Simulation summary

rev-vdW-DF2 predicts that a bilayer of H-WSTe (S-W-Te from the bottom) in AbA BaB stacking (stacking order: bottom → top, anions: uppercase) (remark: not checked against measurements; rough, as the gap is nearly or fully closed) has a potential step (top vacuum minus bottom vacuum) of 2597.1 mV, a wavenumber of the rigid-layer shear mode of 16.2 cm-1 and a layer-breathing phonon frequency with the layers treated as rigid of 27.5 cm-1.
rev-vdW-DF2 predicts that a bilayer of GaSe-type Ga2SeTe (Te-Ga-Ga-Se from the bottom) on ZrSe2 midway between AbC AbbA and AbC BccB stacking (site letters run upward, cations lowercase and anions uppercase, layers constrained to equal in-plane lattice constants) (remark: not checked against measurements; rough, as the gap is nearly or fully closed) has a potential step (top vacuum minus bottom vacuum) of 6.2 mV.